Computed values

reaction MoCp(CO)2(NO)(g) + 5/2 CH3OH(g) → Mo(s) + CpH(g) + 9/2 HCHO(g) + NO(g) / rev-vdW-DF2 (remark: this method missed its lab check, putting depositions too far uphill) / reaction energy (electronic): 6.02 eV / thermodynamic driving force as ΔG of reaction at 200 °C, each gas at 1 bar: 3.48 eV / thermodynamic driving force as ΔG of reaction at 300 °C, each gas at 1 bar: 3.05 eV / thermodynamic driving force as ΔG of reaction at 400 °C, each gas at 1 bar: 2.62 eV
reaction 1/2 [Al(CH3)2Cl]2(g) + 1/3 [CuCl]3(g) → Cu(s) + Al(CH3)Cl2(g) + CH3(g) / optB88-vdW//rev-vdW-DF2 (remark: this method missed its lab check, putting depositions too far uphill) / reaction energy (electronic): 1.19 eV / thermodynamic driving force as ΔG of reaction at 200 °C, each gas at 1 bar: 0.25 eV / thermodynamic driving force as ΔG of reaction at 300 °C, each gas at 1 bar: 0.07 eV / thermodynamic driving force as ΔG of reaction at 400 °C, each gas at 1 bar: -0.10 eV